1. tetragonal SnP, (101) surface orientation, in-plane transport direction orthogonal to [010], no grain boundaries, purely diffuse surface scattering: r2SCAN + a Boltzmann size-effect model (remark: not checked against measurements; its bulk resistivity comes from a calculation that missed its lab check) electrical resistivity at T = 295 K for a square cross-section interconnect line with 5 nm width 200 μΩ cm, electrical resistivity at T = 295 K for a square cross-section interconnect line with 10 nm width 117 μΩ cm, electrical resistivity at T = 295 K for a square cross-section interconnect line with 20 nm width 75.7 μΩ cm
2. MgCu4In (F-43m), Fuchs–Sondheimer p = 0, no grain-boundary scattering, averaged over orientations: PBEsol + a Boltzmann size-effect model (remark: not checked against measurements; its bulk resistivity comes from a calculation that missed its lab check) electrical resistivity at T = 295 K for a square cross-section interconnect line with 5 nm width 26.1 μΩ cm, electrical resistivity at T = 295 K for a square cross-section interconnect line with 10 nm width 17.3 μΩ cm, electrical resistivity at T = 295 K for a square cross-section interconnect line with 20 nm width 12.8 μΩ cm, electrical resistivity at T = 295 K for a square cross-section interconnect line with 50 nm width 10.2 μΩ cm